Computed values

Ta in Im-3m, diffusion of interstitial Co by optB86b-vdW on r2SCAN geometries (remark: the same calculation in r2SCAN missed its lab check) → maximum saddle-point energy along the path, referenced to the guest atom on a substitutional site 2.53 eV
Zr in P63/mmc, Ni migration by the interstitial mechanism by optB86b-vdW on r2SCAN geometries (remark: the same calculation in r2SCAN missed its lab check) → maximum saddle-point energy along the path, referenced to the guest atom on a substitutional site 0.49 eV